Computed values

Formula	Symmetry	Case	Functional	Remark	Result
SrCuMnSe3	P21/m	neutral Se vacancy (next to 3 Mn), 24-atom cell	HSEsol	-	net spin moment of the cell 18 μB; largest spin moment on one atom 4.434 μB
Sc₃AlO₆	C2/m	Zr atom occupying a Sc lattice site (5-fold site), 1 in 12	r2SCAN+D3(BJ)-ATM	-	net spin moment of the cell 1 μB; largest spin moment on one atom 0.336 μB
In5Ga2PSb6	Cm	neutral Ga vacancy (site 1 of 2), 42-atom cell	PBEsol+D3	doubtful	net spin moment of the cell 0.923 μB
Bi₂InS₄Cl	C2/m	Si atom occupying a Bi lattice site, 1 in 6	r2SCAN	-	net spin moment of the cell 1 μB; largest spin moment on one atom 0.295 μB
WMo₂S₅Te	P3m1	neutral W on the Te site, 36-atom cell	rVV10	-	net spin moment of the cell 1.98 μB; largest spin moment on one atom 0.814 μB
BaTiO₃ (barium metatitanate)	Amm2	Ru atom occupying a Ti lattice site, 1 in 6	PBEsol+SOC	-	net spin moment of the cell 1.987 μB; largest spin moment on one atom 1.285 μB; largest orbital moment on one atom, in size 0.016 μB
cinnabar (HgS)	P3221	Fe substituting for Hg, 1 in 12	HLE16	-	net spin moment of the cell 4 μB; largest spin moment on one atom 3.458 μB
BaSrS₂O₈	P-3m1	La atom occupying a Sr lattice site, 25% La	r2SCAN	-	net spin moment of the cell 1 μB; largest spin moment on one atom 0.204 μB
NiCO₃ (nickelous carbonate)	R-3c	neutral native C interstitial, 40-atom cell	r2SCAN	not the ground state	net spin moment of the cell 14 μB; largest spin moment on one atom 1.701 μB
HCoOCl	P63mc	Fe substituting for Co, 25% Fe	PBEsol	-	net spin moment of the cell 13 μB; largest spin moment on one atom 3.500 μB
Rb₂CdPb	Cmcm	neutral Pb-site vacancy, 32-atom cell	r2SCAN	doubtful: the moment doesn't fit the electron count, so bands are partly filled on this k-mesh	net spin moment of the cell 0.730 μB; largest spin moment on one atom 0.038 μB
Tl₂Cr₂PbO₈	R-3m	neutral O-site vacancy (site 1 of 2), 26-atom cell	LDA+U	-	net spin moment of the cell 2.001 μB; largest spin moment on one atom 2.271 μB